compound & case & theory & remark & BE(Si 2p3/2) relative to E$_{vac}$ of the surface prior to adsorption (single-line experimental calibration) [eV] & ΔE$_{B}$(Si 2p3/2) relative to the substrate line [eV] \\
\hline
α-quartz SiO$_{2}$(10$\bar{1}$0) with 7.6 vicinal OH/nm² & Si atom (in C5H16NSi, which has no bond to the surface; bonded to N and 3 C) of reacted SiMe3(NMe2) (turned into C5H16NSi (with H from the slab, with no bond to the surface)), coverage 0.76 × 10¹⁴ cm⁻² & HSE06 ΔSCF on r²SCAN+rVV10 geometries & its lab check passed, but had no case like this; other products may be lower & 107.34 & -1.49 \\